Calculated properties

1. orthorhombic Co-Ni-Al compound CoNi4Al3 (Cmmm, no. 65): PBEsol (remark: doubtful: the cell and its end members may not have kept one structure) ΔH_mix relative to Co5Al3 (Cmmm) and Ni5Al3 (Cmmm) 19.97 meV per atom